DFT results

[transition-state theory on HSE06-D3(BJ)//r2SCAN+rVV10] H-terminated Si(001)-(2×1) under −3.0% in-plane strain, reaction GeH4(g) + H* → GeH3* + H2(g) (exchange with a surface group; the two bonds swap partners) at a surface Si atom, 2.22 nm² cell (remark: not checked against measurements; a lower path may exist): log10 r (r in s⁻¹ per free site), from the gas phase at 1 Torr and 400 °C = -14.0, log10 r (r in s⁻¹ per free site), from the gas phase at 1 Torr and 600 °C = -9.9, log10 r (r in s⁻¹ per free site), from the gas phase at 1 Torr and 800 °C = -7.3, log10 r (r in s⁻¹ per free site), from the gas phase at 1 Torr and 1000 °C = -5.4, log10 of the rate coefficient in s⁻¹ for crossing the barrier out of the adsorbed state at 400 °C = -6.7, log10 of the rate coefficient in s⁻¹ for crossing the barrier out of the adsorbed state at 600 °C = -2.4
[transition-state theory on HSE06-D3(BJ)//r2SCAN+rVV10] amorphous SiO2 surface with 4.1 OH nm⁻², etch step (*O)SiF3 + HF(g) → *OH + SiF4(g) (HF breaking the last Si-O back bond, with a neighbouring group of the surface as the proton's relay; once the site has reacted with 2 HF), at a site where one Si atom starts bonded to F at 1.56, F at 1.57, F at 1.57, O at 1.60 Å, 1.45 nm² cell (remark: r2SCAN+rVV10 missed its lab check on barriers; a lower path may exist; one patch of a glass that a learned potential made; one site of one small amorphous model; the surface is metastable, as it has a lower form): log10 r (r in s⁻¹ per free site) from the gas phase at 1 Torr, 25 °C = -3.0, log10 r (r in s⁻¹ per free site) from the gas phase at 1 Torr, 250 °C = -1.1, log10 r (r in s⁻¹ per free site) from the gas phase at 1 Torr, 600 °C = -0.1, log10 of the unimolecular rate constant in s⁻¹ at 25 °C, adsorbed state to transition state = -2.0, log10 of the unimolecular rate constant in s⁻¹ at 250 °C, adsorbed state to transition state = 3.7, log10 of the unimolecular rate constant in s⁻¹ at 600 °C, adsorbed state to transition state = 6.7
[transition-state theory on ωB97M-V//r2SCAN+rVV10] Si(001)-(2×1)-H surface, reaction SnH4(g) + H* → SnH3* + H2(g) (exchange with a surface group; the two bonds swap partners) at a surface Ge atom next to Ge, 2.36 nm² cell (remark: not checked against measurements): log10 r (r in s⁻¹ per free site), from the gas phase at 1 Torr and 400 °C = -11.7, log10 r (r in s⁻¹ per free site), from the gas phase at 1 Torr and 600 °C = -8.2, log10 r (r in s⁻¹ per free site), from the gas phase at 1 Torr and 800 °C = -6.0, log10 r (r in s⁻¹ per free site), from the gas phase at 1 Torr and 1000 °C = -4.5, log10 of the rate coefficient in s⁻¹ for crossing the barrier out of the adsorbed state at 400 °C = -4.1, log10 of the rate coefficient in s⁻¹ for crossing the barrier out of the adsorbed state at 600 °C = -0.4
[transition-state theory on RPBE//r2SCAN+rVV10] otherwise H-covered Ge(110), reaction H2Se(g) → SeH* + H* (dissociative adsorption) at two bonded surface atoms (bare Ge and bare Ge), 1.36 nm² cell (remark: r2SCAN+rVV10 missed its lab check on barriers): log10 r (r in s⁻¹ per free site), from the gas phase at 1 Torr and 300 °C = 0.3, log10 r (r in s⁻¹ per free site), from the gas phase at 1 Torr and 400 °C = 0.5, log10 r (r in s⁻¹ per free site), from the gas phase at 1 Torr and 500 °C = 0.7
[transition-state theory on ωB97M-V//r2SCAN+rVV10] 4H-SiC(0001) with bilayer-height steps and H termination away from the reaction site, reaction C2H2(g) → C2H2* (addition to dangling bonds; one C atom bonds to each site) at two neighbouring atoms of a step's edge (bare C and bare C), 2.62 nm² cell (remark: r2SCAN+rVV10 missed its lab check on barriers; a spin crossing wasn't calculated): log10 r (r in s⁻¹ per free site), from the gas phase at 1 Torr and 1100 °C = 2.4, log10 r (r in s⁻¹ per free site), from the gas phase at 1 Torr and 1350 °C = 2.7, log10 r (r in s⁻¹ per free site), from the gas phase at 1 Torr and 1600 °C = 2.9
[transition-state theory on HSE06-D3(BJ)//r2SCAN+rVV10] β-Si3N4 (0001) slab with 6.0 surface NH2 and 6.0 surface NH per square nanometer, etch step (*N)2(*NH)SiF + COF2(g) → (*N)2SiF2 + *NH(COF) (COF2 breaking the Si-N back bond (to *NH)), 1.50 nm² cell (remark: r2SCAN+rVV10 missed its lab check on barriers): log10 r (r in s⁻¹ per free site) from the gas phase at 1 Torr, 25 °C = -41.4, log10 r (r in s⁻¹ per free site) from the gas phase at 1 Torr, 250 °C = -23.7, log10 r (r in s⁻¹ per free site) from the gas phase at 1 Torr, 600 °C = -14.2, log10 of the unimolecular rate constant in s⁻¹ at 25 °C, adsorbed state to transition state = -35.2, log10 of the unimolecular rate constant in s⁻¹ at 250 °C, adsorbed state to transition state = -15.7, log10 of the unimolecular rate constant in s⁻¹ at 600 °C, adsorbed state to transition state = -5.4
[transition-state theory on HSE06-D3(BJ)//r2SCAN+rVV10] ZrF4(-111) in the β phase, ligand transfer F* + HCl → Cl* + HF, which hands Cl to a top Zr atom (originally bonded to 6 F), 1.80 nm² cell (remark: r2SCAN+rVV10 missed its lab check on barriers; the products lie above the transition state): log10 r (r in s⁻¹ per free site) from the gas phase at 1 Torr, 150 °C = -0.1, log10 r (r in s⁻¹ per free site) from the gas phase at 1 Torr, 250 °C = 0.4, log10 r (r in s⁻¹ per free site) from the gas phase at 1 Torr, 350 °C = 0.7, log10 of the unimolecular rate constant in s⁻¹ at 150 °C, adsorbed state to transition state = 5.2, log10 of the unimolecular rate constant in s⁻¹ at 250 °C, adsorbed state to transition state = 6.4, log10 of the unimolecular rate constant in s⁻¹ at 350 °C, adsorbed state to transition state = 7.3
[transition-state theory on rev-vdW-DF2//r2SCAN+rVV10] Si(001)-2×1 with H background coverage around the reaction site and one Sb atom just beneath that site, reaction Ge2H6(g) → GeH3* + GeH3* (dissociative adsorption) at the two atoms of one dimer (bare Si and bare Si), 2.36 nm² cell (remark: r2SCAN+rVV10 missed its lab check on barriers): log10 r (r in s⁻¹ per free site), from the gas phase at 1 Torr and 400 °C = 0.6, log10 r (r in s⁻¹ per free site), from the gas phase at 1 Torr and 600 °C = 1.0, log10 r (r in s⁻¹ per free site), from the gas phase at 1 Torr and 800 °C = 1.3, log10 r (r in s⁻¹ per free site), from the gas phase at 1 Torr and 1000 °C = 1.6, log10 of the rate coefficient in s⁻¹ for crossing the barrier out of the adsorbed state at 400 °C = 8.7, log10 of the rate coefficient in s⁻¹ for crossing the barrier out of the adsorbed state at 600 °C = 9.6